Calculated properties

Compound & Space group & Case & lab value & Method & Remark & Result \\
\hline
B3 AlSb & - & - & smallest direct gap 2.32 eV, band gap 1.6 eV (300 K) & HSE & - & calculated direct band gap 2.24 eV; calculated band gap including spin-orbit coupling 1.55 eV \\
PrBa$_{2}$SbO$_{6}$ & R-3 & (01-12) facet & - & r²SCAN & - & surface energy per unit area 1.03 J/m^2 \\
orthorhombic TiGd$_{2}$O$_{5}$ & - & - & - & HSE06, on the structure from r2SCAN, of the electrons alone, at long wavelengths & - & n (HSE06) 1.988; birefringence Δn calculated with HSE06 0.021 \\
GaMg$_{2}$AgS$_{4}$ & I-42m & - & - & r2SCANh & without LO-TO splitting & highest-frequency Γ mode without LO–TO splitting 358 cm-1 \\
Ga$_{3}$Mn$_{2}$ & P4/m & - & - & r2SCAN, with independent particles & - & k (film, λ = 193 nm) 2.68; film refractive index at 193 nm 1.20 \\
Al$_{4}$Zr$_{3}$C$_{6}$ & R-3m & - & - & Meep, on r2SCAN & - & extinction ratio of the wire grid at 365 nm 18.2 dB; WGP transmission T (λ = 365 nm) 70 % \\
TaLiTeO$_{6}$ & P-31c & temperature: 300 & - & r²SCAN & - & lattice thermal conductivity along the most conductive direction at 300 K (BTE, r2SCAN) 17.37 W/mK; directionally averaged lattice thermal conductivity κ$_{l}$ at 300 K for a monoisotopic composition (Peierls–Boltzmann equation, r2SCAN) 12.74 W/mK; fractional four-phonon contribution to the inverse lifetime of heat-carrying phonons at 300 K from Boltzmann transport theory at the r2SCAN level 3.7 %; κ-weighted median phonon MFP (r2SCAN, BTE, 300 K) 52.4 nm; κ$_{lat}$ along the a axis at 300 K from the phonon Boltzmann equation in r2SCAN 10.30 W/mK; phonon thermal conductivity along b at 300 K from r²SCAN Boltzmann transport calculations 10.30 W/mK \\
GaNi$_{2}$S$_{3}$ & Cc & (1 3 -3) facet & - & r²SCAN & - & surface energy per unit area 0.60 J/m^2 \\
Lu$_{2}$Pb$_{2}$O$_{7}$ & Fd-3m & - & - & r²SCAN & - & cell volume per atom 13.4 Å3/atom \\
Zr5Al & Cmmm & - & - & r²SCAN & - & cell volume per atom 21.8 Å3/atom \\
BaAu2S2 & I41/amd & - & - & HSE & - & ω$_{max}$(Γ) in HSE06 without LO-TO splitting 346 cm-1; HSE06-calculated scattering efficiency S of the strongest Raman band above 50 cm⁻¹ 217.9 10⁻⁹ per cm and steradian; sum of HSE06 scattering efficiencies of all Raman peaks above 50 cm⁻¹ excluding longitudinal optical phonons 372.3 10⁻⁹ per cm and steradian; fraction of the total integrated Raman intensity in the strongest peak (HSE06) 59 %; position of the strongest Raman peak (HSE06) 339 cm-1 \\
kyawthuite (BiSbO$_{4}$) & - & - & - & r²SCAN & - & lattice thermal conductivity along the most conductive direction at 300 K (BTE, r2SCAN) 10.64 W/mK \\
pyrochlore Pt$_{2}$Er$_{2}$O$_{7}$ & - & - & - & r²SCAN & - & cell volume per atom 11.8 Å3/atom \\
Ta4BeAl & P4/mcc & - & - & r²SCAN & - & mass per unit volume 13.22 g/cm^3; decomposition energy ΔE$_{d}$ (compound minus competing phases) 1 meV atom⁻¹; cohesion energy 6.78 eV/atom; electronic DOS g(E$_{F}$) 0.471 per eV per atom \\
NaNdC$_{2}$O$_{6}$ & Pmc2$_{1}$ & (0 0 1) facet & - & r2SCAN+rVV10 & - & surface energy per unit area 0.81 J/m^2 \\
Hf$_{6}$ON & R-3 & (2-1-13) facet & - & r²SCAN & - & workfunction 3.91 eV \\
Ga3S4 & Fd-3m & - & - & Meep, on r2SCAN & - & extinction ratio of the wire grid at 365 nm 8.5 dB; WGP transmission T (λ = 365 nm) 83 % \\
SbB$_{3}$O$_{6}$ & C2 & - & - & r2SCAN+rVV10 & - & magnetic moment per atom 0.00 μB per atom \\
CdSe & P3$_{2}$21 & - & - & Boltzmann transport at a constant relaxation time (r2SCAN's bands fitted to HSE06's, with spin-orbit coupling) & - & n-type PF_best/PF_worst at 600 K and the optimal doping for the best axis 1.0; p-type PF_best/PF_worst at 600 K and the optimal doping for the best axis 1.7; hole complexity factor at 600 K and p = 10²¹ cm⁻³ 4.1 \\
AlPu$_{2}$Si$_{2}$ & Immm & - & - & r²SCAN & - & B$_{0}$ 84 GPa \\
defect chalcopyrite CdAl2Te4 & I-4 & carriers: electrons & - & HSE & - & minimum vertical separation between the two lowest conduction bands near the CBM (HSE06, up to 5 eV) 0.35 eV \\
Bi$_{2}$YO$_{4}$I & P4/mmm & - & - & r2SCAN+rVV10 & - & ΔE$_{f}$ -2.15 eV/atom \\
IrCa$_{4}$O$_{6}$ & R-3c & - & - & r²SCAN & - & mass per unit volume 5.33 g/cm^3; decomposition energy ΔE$_{d}$ (compound minus competing phases) 31 meV atom⁻¹; cohesion energy 5.54 eV/atom; electronic DOS g(E$_{F}$) 0.07 per eV per atom \\
IrSrAs$_{2}$ & Cmcm & - & - & r²SCAN & - & ΔE$_{f}$ -0.82 eV/atom \\